crystal, system, method, remark, result
a-InGaZnO (In:Ga:Zn = 3:1:1), "H atom (neighbours In at 1.96 Å (which has 5 O), In at 2.03 Å (5 O); nearest O at 2.72 and 2.75 Å) at interstitial H (charge -1; as H on metal; nearest metals In at 2.0 Å, In at 2.0 Å, In at 2.8 Å, In at 2.9 Å and In at 3.0 Å)", r²SCAN, "such values missed their lab check, which had only other elements; a learned potential made the glass; usually not the lowest form at this charge; includes a lasting rearrangement of the glass", ²H quadrupolar coupling constant (C_Q) 0.047 MHz; electric field gradient asymmetry parameter 0.12
host Si-O bond close to the interface of an amorphous SiO2 film on amorphous InGaZnO4, "0.4 Å into the amorphous InGaZnO4 from interface 1, total charge 0, reaction: Si-O + H2S → Si-SH + H-O", r²SCAN, one path at one site in one model; only H's modes are counted; not checked against measurements, "ΔE_ZPE‡ (forward, H) -0.081 eV; ΔZPE of the forward barrier for D -0.057 eV; ZPE correction to the reverse activation energy (H) -0.149 eV; ZPE correction to the reverse activation energy (D) -0.106 eV; ZPE correction to ΔE_rxn with ordinary hydrogen (protium) 0.068 eV; change in reaction energy due to zero-point energy, deuterated 0.048 eV"